Calculated properties

We ran r2SCAN on the (101) surface of Ti4FeRh (P4/mmm) (11.4 Å film) and found that its mean nearest-neighbour distance is 2.512 Å, its distance between the top and bottom atomic planes of the slab is 10.46 Å and its shortest interatomic distance is 2.265 Å.

We ran PBEsol on the (001) surface plane of C2RhU2 (#139) (6.2 Å thin film) and found that its mean nearest-neighbour distance is 2.258 Å, its distance between the top and bottom atomic planes of the slab is 4.274 Å and its shortest interatomic distance is 2.137 Å.

When the (10-11) surface plane of Au2Pd (#166) (13.5 Å thin film) is calculated with r2SCAN, the mean nearest-neighbour distance is 2.777 Å, the distance between the top and bottom atomic planes of the slab is 12.84 Å and the shortest interatomic distance is 2.704 Å.

We ran r2SCAN on the (110) surface of ZrTi2V2N5 (I4/mmm) (8.5 Å film) and found that its mean nearest-neighbour distance is 2.031 Å, its distance between the top and bottom atomic planes of the slab is 6.693 Å and its shortest interatomic distance is 1.961 Å.

We ran HSE06 on the (11-20) surface plane of GeIO6Rb (#149) (10.1 Å thin film) and found that its mean nearest-neighbour distance is 1.929 Å, its distance between the top and bottom atomic planes of the slab is 10.18 Å and its shortest interatomic distance is 1.651 Å.

We ran r2SCAN on the (10-10) surface plane of Ca2MgRh3 (#194) (14.2 Å thin film) and found that its mean nearest-neighbour distance is 2.731 Å, its distance between the top and bottom atomic planes of the slab is 13.00 Å and its shortest interatomic distance is 2.556 Å.

We ran PBEsol on the (11-20) surface of CoPt3Cu3 (R3m) (4.0 Å film) and found that its mean nearest-neighbour distance is 2.474 Å, its distance between the top and bottom atomic planes of the slab is 2.712 Å and its shortest interatomic distance is 2.089 Å.

We ran r2SCAN on the (10-10) surface plane of Ag3In (#194) (10.2 Å thin film) and found that its mean nearest-neighbour distance is 2.892 Å, its distance between the top and bottom atomic planes of the slab is 8.464 Å and its shortest interatomic distance is 2.864 Å.

We ran r2SCAN on the (10-11) surface plane of PtRh (#166) (4.7 Å thin film) and found that its mean nearest-neighbour distance is 2.575 Å, its distance between the top and bottom atomic planes of the slab is 3.372 Å and its shortest interatomic distance is 2.559 Å.

We ran PBEsol on a (0001) film of Co (about 15 Å thick, with Cu for the outermost Co) and found that its mean nearest-neighbour distance is 2.314 Å, its vertical distance between the top and bottom atoms is 13.56 Å and its distance from a substituted site to the nearest host atom in the film is 2.440 Å.

When the (11-20) surface of Sc4RhInGa2 (R-3m) (7.1 Å film) is calculated with r2SCAN, the mean nearest-neighbour distance is 2.809 Å, the distance between the top and bottom atomic planes of the slab is 5.616 Å and the shortest interatomic distance is 2.579 Å.

We ran HSE06 on the (11-20) surface plane of Pb4SSe2Te (#160) (4.3 Å thin film) and found that its mean nearest-neighbour distance is 2.805 Å, its distance between the top and bottom atomic planes of the slab is 2.312 Å and its shortest interatomic distance is 2.701 Å.